Calculated properties

- gaseous Ta(OEt), name: ethoxotantalum: binary-encounter-Bethe (BEB) theory on G0W0 levels//ωB97X-D3(BJ) (remark: not checked against measurements) ionization rate constant K$_{iz}$ for Maxwellian electrons at T$_{e}$ = 2 eV 2.9e-15 m³/s, ionization rate constant K$_{iz}$ for Maxwellian electrons at T$_{e}$ = 3 eV 1.2e-14 m³/s, ionization rate constant K$_{iz}$ for Maxwellian electrons at T$_{e}$ = 5 eV 4.4e-14 m³/s, ionization rate constant K$_{iz}$ for Maxwellian electrons at T$_{e}$ = 10 eV 1.5e-13 m³/s
- Ni2Si (Pnma), He trapped at a vacancy of Ni, the lowest of the inequivalent Ni sites: r2SCAN+rVV10 on rescaled r2SCAN geometries (remark: not checked against measurements; includes the vacancy's move to another kind of site) common logarithm of the vacancy content per matrix atom that puts half of the He in He–vacancy complexes at 100 °C -41.1, common logarithm of the vacancy content per matrix atom that puts half of the He in He–vacancy complexes at 400 °C -23.1, common logarithm of the vacancy content per matrix atom that puts half of the He in He–vacancy complexes at 800 °C -14.7
- gas-phase abstraction Rh(MeCp)(chd) + H → Rh(cyclo[CH2CHCHCHCHCH])(MeCp) + H2, chd: 1,3-cyclohexadiene: ωB97X-D3(BJ) 298 K reaction entropy at 1 bar 30.6 J/(mol K), ZPE correction to ΔH$_{rxn}$ -9.2 kJ mol⁻¹
- B on W's site in amorphous W2C, mean over sites: r2SCAN (remark: not checked against measurements; a learned potential made the glass) substitution energy relative to bulk B and bulk W 0.92 eV
- single-layer MoS$_{2}$ with an amorphous SiO$_{2}$ overlayer, Si atom (bonded to 3 O at 1.59 to 1.60 Å and 1 S at 2.33 Å; 2.6 Å from the defect's centre; 1.4 Å into the amorphous SiO2 from the interface) at an O vacancy (charge +2; 1.8 Å into the amorphous SiO2 from the interface) in a stack: r2SCAN ΔSCF on HSE06+D3(BJ) geometries (remark: atoms' shifts narrowly missed their lab check; one small model of the interface; includes a wider rearrangement of the stack; the frozen core made Si's shifts 12% too large in test molecules) Si 2p core-level shift relative to the same atom in the defect-free structure 0.91 eV
- 4H-SiC(0001) surface with 1 ML OH (one per outermost Si atom), ordered monolayer of the aminosilane C15H35NOSi (O-H* + R-SiMe2(NMe2) → O-SiMe2R* + HNMe2, R = 11-hydroxyundecyl), 2.04 molecules per nm², 1 per cell: rev-vdW-DF2 (remark: this kind of calculation missed its lab check; on the hexagonally stacked one of this polytype's two terraces; the reference surface relaxed to a lower form) adlayer thickness from the outermost atom of the uncoated surface to that of the adsorbates, disregarding hydrogen 8.1 angstrom
- bare Au(111) surface, ordered monolayer of the phosphonic acid C11H26NO3P (R-PO(OH)2 → RPO3H* + ½ H2, R = 11-aminoundecyl), 3.43 molecules per nm², 1 per cell: rev-vdW-DF2 (remark: this kind of calculation missed its lab check; without the herringbone reconstruction) adlayer thickness from the outermost atom of the uncoated surface to that of the adsorbates, disregarding hydrogen 12.2 angstrom
- periclase (MgO), titanium incorporated on the magnesium sublattice paired with a vacant magnesium site, in its lowest form at each charge: DD-r2SCAN (remark: not checked against measurements) ε(0/-1) − E$_{v}$ 4.76 eV, pressure coefficient of ε(0/-1) − E$_{V}$ 15 meV/GPa, pressure dependence of the (0/-1) level depth below E$_{C}$, d(E$_{C}$ − E$_{T}$)/dP 49 meV/GPa
- wurtzite GaN with Zn on 4.17% of the cation sites and Ge on 4.17% of the cation sites, stress-free, one quasi-random Ga44Zn2Ge2N48 cell, uniform polarization reversal through the layered hexagonal structure: r2SCAN+rVV10 mean anion displacement relative to the cations 1.277 angstrom, path-averaged Z* per anion -2.97 e
- InGaZnO$_{4}$ (amorphous, surface OH: 6.9 nm⁻²), band of the antisymmetric C-H stretch of CH3 bonded to C (6 modes per cell) at the reacting site before the step O-SiH2(NHtBu)* + H2O → O-SiH2(OH)* + tBuNH2 (earlier: SiH2(NHtBu)2 binds at O-H and loses NHtBu as tBuNH2), 1.2 nm² cell: rev-vdW-DF2 (remark: not checked against measurements; one small patch, and a learned potential made the glass) infrared band strength per cell for out-of-plane polarisation 81 km/mol
- corundum (Al$_{2}$O$_{3}$), interstitial molybdenum, charge +2, spin 1, about S6 symmetry, nucleus: Al with 6 O at 1.82 to 2.00 Å, 3.71 Å from the atom with the most spin, mean of 6 alike: PBEsol on HSE06 geometries (remark: the isotropic part lacks core polarization) ²⁷Al Fermi contact coupling A$_{iso}$ 4.57 MHz, ²⁷Al dipolar hyperfine coupling b (A$_{∥}$ = a$_{iso}$ + 2b) 0.60 MHz
- reaction Ni(tmeda)Cl2* → NiCl2* + tmeda* on Al-terminated Ni2Al3(10-11), tmeda: tetramethylethylenediamine: harmonic transition-state theory on RPBE//rev-vdW-DF2 (remark: may be bound too weakly, as this method favours another spin; it probably has a faster way to split; no saddle, and the path may rise further) base-10 logarithm of the forward reaction rate constant in s⁻¹ at 200 °C 10.5, base-10 logarithm of the forward reaction rate constant in s⁻¹ at 300 °C 10.9, base-10 logarithm of the forward reaction rate constant in s⁻¹ at 400 °C 11.2, 300 °C reverse rate constant per site at unit coverages, log10(k/s⁻¹) 7.5, common logarithm of the reaction probability per molecule striking the surface from the gas at 300 °C 0.0
- amorphous phase of In-Ga-Zn-O with 2:1:3 cation stoichiometry, In atom (bonded to 5 O at 2.04 to 2.26 Å), defect-free, quenched sample 5: HSE06 on r2SCAN geometries (remark: such values missed their lab check, which had only other elements; a learned potential made the glass) quadrupole coupling constant C_Q of ¹¹⁵In 290 MHz
- clean monoclinic ZrO$_{2}$($\bar{1}$11), reaction Ti(NMe2)4 → Ti(NMe2)3* + NMe2* (dissociative adsorption), 1.33 nm² cell: rev-vdW-DF2//r2SCAN+rVV10 (remark: r2SCAN+rVV10 missed its lab check on barriers; a higher saddle may lie on the way) intrinsic activation energy (adsorbed state to transition state) 0.69 eV, relative energy of the TS (separated reactants = 0) -1.82 eV, reverse barrier 0.05 eV, overall ΔE‡ (greatest rise from any state to any that follows it) 0.69 eV
- amorphous In-Ga-Zn oxide (In:Ga:Zn = 2:3:1), O atom (bonded to 1 In, 2 Ga and 1 Zn at 1.95 to 2.28 Å), defect-free, quenched sample 4: r2SCAN (remark: such values missed their lab check; a learned potential made the glass) ¹⁷O quadrupolar coupling constant C_Q -1.83 MHz, electric-field-gradient (EFG) asymmetry η 0.49
- Co$_{2}$Si (Pnma), anti-site disordering, long-range order parameter 0.51, where 1 is ordered and 0 random, begun with parallel moments: LDA on PBEsol geometries (remark: any ferromagnetism of this host is weak, and may not be real; a cell changed shape, which a film might not allow) g(E$_{F}$), electronic density of states per atom at the Fermi level 1.0 states/(eV atom), per-atom energy increase over the pristine crystal 0.211 eV atom⁻¹